DFT results

Al17Co7Ti6 [Fm-3m] | r2SCAN | ΔH_f -0.53 eV/atom